Calculated properties

Compound, System, Method, Remark, Fermi-referenced Cu 2p3/2 XPS binding energy calibrated to a single measured peak [eV], Cu 2p3/2 chemical shift referenced to the substrate's own Cu 2p3/2 line [eV], "Cu 2p3/2 core-level shift excluding final-state screening, relative to the same line of the substrate [eV]", Final-state contribution to the Cu 2p3/2 core-level shift relative to the substrate peak [eV]
bare Cu(111), "surface Cu atom (bonded to 9 Cu, and to I of the adsorbate; level with the adsorbate-free surface's top heavy atom; one of 5 alike) beside reacted SiH2I2 (split into H2ISi (on Cu) and I (on Cu)), coverage 1.14 per nm²", r2SCAN ΔSCF on r2SCAN+rVV10 geometries, "its lab check passed, but had no case like this; other products may be lower", 932.70, -0.10, -0.21, 0.11